Computed values

[LDA] trigonal AlMnCu2O4 in P-3m1: magnetic moment per atom = 0.28 μ_B/atom